{"compound": "MgO", "space_group": "Fm-3m", "system": "(001) surface, 8.5 Å film", "method": "GGA-PBE", "mean nearest-neighbour distance [Å]": 2.115, "height difference between the highest and lowest nuclei in the film [Å]": 6.429, "shortest interatomic distance d_min [Å]": 2.105}
{"compound": "chalcopyrite MgSiN2", "space_group": "I-42d", "method": "MACE-MPA-0 (machine-learned potential)", "E_f [eV atom⁻¹]": -1.20}
{"compound": "MnFePdNi(110) surface", "space_group": "P4mm", "system": "film 3.8 angstroms in thickness", "method": "GGA-PBEsol", "density of states N(E) averaged over approximately E_F ± 0.2 eV [states/eV per atom]": 0.905, "spin polarization P close to the Fermi level [%]": -49.07, "maximum local spin moment [μ_B]": 3.863}
{"compound": "CrTaTe4", "space_group": "Pmn21", "system": "two-dimensional crystal, 1 monolayer", "method": "r2SCAN+rVV10", "magnetic moment per atom [μ_B/atom]": 0.49}